First-principles data

formula  functional  remark  nearest-neighbour distance to Ta at the saddle point for the most facile hop [Å]  vertical distance above the clean surface's outermost atom at the saddle of the minimum-barrier hop [Å]  q_Bader at the saddle point of the easiest hop [e]  adatom local spin magnetic moment, magnitude, by Hirshfeld analysis at the saddle of the minimum-barrier hop [μB]
single Cu adatom on the Ta(110) surface alloy with 25 at.% Zn in the outermost layer  r2SCAN+rVV10  the added element's arrangement is assumed  2.52  1.97  -0.40  0.00